compound  space group  theory  mean Bader basin volume (Tl) [Å³]  mean Bader basin volume (Ba) [Å³]  mean Bader basin volume (Th) [Å³]  mean Bader basin volume (Br) [Å³]
orthorhombic Tl<sub>2</sub>BaThBr<sub>8</sub>  No. 47  r²SCAN+rVV10  30.9  27.8  21.4  36.9